{"formula": "La2NiGa3", "sg": "Cm", "xc": "r2SCAN", "DOS at EF [per eV per atom]": 0.67}
{"formula": "BaCu6Al12", "sg": "R-3m", "xc": "r2SCAN", "DOS at EF [per eV per atom]": 0.27}
{"formula": "La2Zn4Ge3Si", "sg": "P-4m2", "xc": "r2SCAN", "DOS at EF [per eV per atom]": 0.24}
{"formula": "YMg3Co", "sg": "P2_1/m", "xc": "r2SCAN", "DOS at EF [per eV per atom]": 0.56}
{"formula": "NbW4", "sg": "C2/m", "xc": "r2SCAN", "DOS at EF [per eV per atom]": 0.37}
{"formula": "LaFe5Ga7", "sg": "Imm2", "xc": "r2SCAN", "DOS at EF [per eV per atom]": 0.47}
{"formula": "Tl2Pu2Br7", "sg": "Cmmm", "xc": "r2SCAN+U", "DOS at EF [per eV per atom]": 0.77}
{"formula": "EuAg2Zn3", "sg": "P6/mmm", "xc": "r2SCAN", "DOS at EF [per eV per atom]": 0.55}